DFT results

Calculations on the reaction [C6H5S]* + HfCp(NMe2)3 → NMe2* + [C6H5S]Hf(C5H5)(NMe2)2 (HfCp(NMe2)3 = (cyclopentadienyl)tris(dimethylamido)hafnium) at a full inhibitor layer of benzenethiol (bound by PhSH + OH* → C6H5S* + H2O; 4.2 per nm²) on amorphous HfO2 film surface with an areal OH density of 6.7/nm² (in-plane cell area 1.19 nm², pressure of the gas 10 Pa) with transition-state theory on ωB97M-V//r2SCAN+rVV10 (remark: not checked against measurements; a higher saddle may lie on the way; from a constrained structure, not a true saddle; one patch of a glass that a learned potential made; with estimated vibrations) yield a decadic logarithm of the rate coefficient in s⁻¹ for reaction out of the adsorbed state at 250 °C of -21.2. With transition-state theory on HSE06-D3(BJ)//r2SCAN+rVV10, we obtain for the reaction N-H* + Mo(C6H6)2 → N-Mo(C6H6)(C6H6·H)* on a-Si3N4 with 4.3 NH2/nm² and 4.3 NH/nm² (in-plane cell area 1.16 nm², pressure of the gas 10 Pa) (remark: r2SCAN+rVV10 missed its lab check on sticking probabilities; a lower path may exist; an approximate top, which may be no true saddle; its edge-sharing tetrahedra may be unusually reactive; one patch of a glass that a learned potential made; the slab has a lower form) a decadic logarithm of the rate coefficient in s⁻¹ for reaction out of the adsorbed state at 250 °C of -6.0.